Computed values

* Ta5V2C7 (No. 166): HSEsol N(E) within ~0.4 eV of E_F 0.284 states/eV per atom
* Ta4CoSi (No. 124), (101) slab, t_film = 3.9 Å: HISS (remark: doubtful: it includes the strain energy of another functional's geometry) specific surface energy 3.03 J/m^2
* HfRh6Al5 (No. 65): r²SCAN volume per atom 13.9 A^3/atom
* Ti4CrAlC2 (No. 187), (11-20) slab, t_film = 4.5 Å: PBEsol mean distance to the closest neighbouring atom 2.133 Å, slab thickness between the outermost nuclei 2.974 Å, min. internuclear distance 1.951 Å
* Ga4AlSb5 (I-4m2): PBEsol E_f -0.12 eV/atom
* Mo2C (P-31m), (10-10) surface, 4.5 Å film: PBEsol specific surface energy 3.43 J/m^2
* In4Ga2As3Sb3 (No. 1): r²SCAN lattice parameter a 4.365 Å, b-axis lattice constant 8.773 Å, lattice parameter c 9.791 Å
* SrCu2O3 (No. 65), point defect K_Sr, on 1 of 9 sublattice sites: r²SCAN lattice parameter a 3.911 Å, b-axis lattice constant 11.47 Å, lattice parameter c 3.550 Å, average nearest-neighbor distance at the 8-coordinate dopant site 2.763 Å, ΔV/V (per-atom volumes) 0.621 %
* LaGaSe2 (No. 26): PBEsol electron effective mass m* 0.48 m_0
* face-centered cubic gold: r²SCAN N(E) within ~0.4 eV of E_F 0.278 states/eV per atom
* CuAl2-type Ta2Ni (I4/mcm), (100) surface, 9.2 Å film: EAM (force field) specific surface energy 2.48 J/m^2
* In4AlP4Sb (No. 119), (100) slab, t_film = 8.4 Å: MS0 CBM depth below vacuum 3.89 eV